DFT results

With HSE06@PBE, we obtain for ordered Sn0.5Ge0.1Si0.4 (Imm2) a calculated Eg of 0.9 eV.

With hybrid DFT (HSE06), we obtain for a two-dimensional (2D) nanosheet of manganous iodide (remark: not the ground state) a calculated Eg of 3.1 eV.

With mBJ, we obtain for PbZnO2 (P4mm) a calculated Eg of 2.4 eV.

With HSE06@PBE, we obtain for TlGeI3 (R3m) (fixed CsGeI3 cell) a calculated Eg of 1.2 eV.

Calculations on ordered In0.5Ga0.5S0.25Se0.75 (P3m1) (biaxial ε∥ = +1.5%, (0001) plane) with PBE+D4 yield a calculated Eg of 0.3 eV.

Calculations on ordered Ta1.5Nb0.5O5 (Cm) with RPBE yield a calculated Eg of 1.9 eV.

With HSE06@PBE, we obtain for Cs4Au6S5 (P31m) (under uniaxial strain of +1.5% in the [0001] direction, other dimensions fixed) a calculated Eg of 3.1 eV.

With LAK, we obtain for Rb2NiO2 (I4/mmm) a calculated Eg of 2.1 eV.

With HSE06@PBE, we obtain for Cs2Ge2Cl3Br3 (P4mm) a calculated Eg of 1.0 eV.

With RPBE, we obtain for Ag5Ge2 (R-3m) (-1% biaxial strain in the (10-10) plane) a calculated Eg of 0.0 eV.

With rev-vdW-DF2, we obtain for ordered Sn0.125Ge0.875Se (Cm) a calculated Eg of 0.7 eV.

With DFT (LDA), we obtain for Ti4In2CO (P-3m1) (biaxial ε∥ = -0.5%, (0001) plane) a calculated Eg of 0.0 eV.